Calculated properties

a (1 1 1)-oriented Ag2HgSiTeSe3 surface (Cm) was studied in r2SCAN+rVV10, where its surface energy equals 0.38 J/m². Within r2SCAN, CaZr4O9 (C2/m) is found to have a magnetic moment of 0.00 μB per atom.